r2SCAN + T-matrix and Boltzmann transport gives substitutional tellurium (TeC) in carbon (No. 227) (charge +1, 1 unpaired electron, no free-carrier scattering, 1e20 defects/cm³) (remark: this method missed its lab check on dopants that give free carriers; leaves out scattering by the defect's spin or reorientation) a reduction of the lattice thermal conductivity at 300 K of 85 % and an added thermal resistivity at 300 K of 2.4 m K/kW. r2SCAN + T-matrix and Boltzmann transport gives platinum at an interstitial site (Pt_i) in zinc-blende Ge0.5Si0.5 (ordered model, neutral, 1e20 defects/cm³) (remark: this method missed its lab check; may not be converged in the phonon mesh; the real, disordered material conducts heat much less well; rough, as an atom is too loosely held to be harmonic) a reduction of the lattice thermal conductivity at 300 K of 78 % and an added thermal resistivity at 300 K of 28 m K/kW. PBEsol (partly with r2SCAN force constants) + T-matrix and Boltzmann transport gives a silicon dopant on a zinc site (SiZn) in zinc telluride (neutral, Si relaxed off the site, like an interstitial beside a vacancy, 1e20 defects/cm³) (remark: the same calculation in r2SCAN missed its lab check) a reduction of the lattice thermal conductivity at 300 K of 53 % and an added thermal resistivity at 300 K of 52 m K/kW.